We ran PET-MAD-S 1.6 (machine-learned potential) on AlBGaInSb4 (Pm) and found that its formation energy is 0.01 eV/atom.
We ran LDA on Hf2NSi (Immm) and found that its atomic volume is 14.5 Å³ per atom.
We ran r²SCAN on CaHfO3 (C2/m) and found that its atomic volume is 14.0 Å³ per atom.
We ran WC on InO2PS2 (P1) and found that its atomic volume is 20.2 Å³ per atom.